First-principles data

Crystal	Case	Theory	Remark	Segregation energy of the most favorable segregation site, with respect to an interstitial site in bulk NiAl (negative for binding) [eV]
interstitial boron at the coincidence boundary between NiAl(110) and the Si-terminated (111) surface of 3C-SiC	Γ = 1/1.16 atoms/nm², 10:14 interface supercell, twisted by 10.9°, SiC lattice strained 1.4% and -0.6%	RPBE	not checked against measurements; an idealized interface, with no sites tried inside the SiC	-2.50